a single Ta adatom on Si(111), with one CH3 on each top Si atom (not reacted with the substrate) was studied in GGA-PBEsol (remark: the same calculation in r2SCAN+rVV10 missed its lab check; may include a change of the surface itself; rests on an intact structure that is metastable against reacting with the surface; a lower structure may have been missed), where its adatom adsorption energy vs. free atom, sign chosen so that positive means bound equals 0.31 eV.